First-principles data

aqueous oxidation of the Si-Si bond of SiF3-SiF3 (a cluster model of silicon) by peracetic acid, stepwise oxidation mechanism, 3 additional explicit waters, etchant concentration 1 mol/L by PBE0-D3(BJ)/SMD//B3LYP-D4 (remark: this method missed its lab check; no saddle was found, so a constrained structure stands in for it) → free energy of the fourth transition state (Si–O bond breaking with hydrogen transfer) with respect to the isolated reactants at 25 °C 4.7 kJ/mol